Simulation summary

## Ga2Ti8GeO21 in Imm2, No. 44
B3LYP results
theoretical band gap: 5.0 eV

## ceria (CeO2) in Fm-3m
HSE06 hybrid DFT results
theoretical band gap: 3.6 eV
experiment: band gap = 3.2 eV (cubic)

## copper zinc silicon selenide in I-42m, No. 121
r2SCAN meta-GGA results
theoretical band gap: 0.8 eV
experiment: Cu2ZnSiSe4 (wurtz-stannite, Pmn21): band gap = 2.2 eV (300 K, indirect)

## Co2B in I4/mcm
r2SCAN meta-GGA results
theoretical band gap: 0.0 eV
experiment: band gap = 0 eV (a metal, no gap)

## Fe2VSe3 in P21/m, No. 11
HSE06 hybrid DFT results
theoretical band gap: 0.6 eV

## SrSn2P2 in R-3m
r2SCAN+rVV10 results
theoretical band gap: 0.0 eV

## Lu3Al2B3O12 in Ia-3d, No. 230
HSE06 hybrid DFT results
theoretical band gap: 5.0 eV

## AlGeO3 in P-3, No. 147
G0W0 with spin-orbit coupling results
theoretical band gap: 5.8 eV

## KNaRuOsO6 in R-3, No. 148
HSE06 hybrid DFT results
theoretical band gap: 1.1 eV

## RbErMgBr6 in P312
HSE06 hybrid DFT results
remark: 4f levels left out
theoretical band gap: 5.5 eV

## AlSi2As in R3m, No. 160
DD-r2SCANH with spin-orbit coupling results
theoretical band gap: 1.3 eV

## NaInSn2Sb4 in I-4, No. 82
HSE06 hybrid DFT results
theoretical band gap: 0.3 eV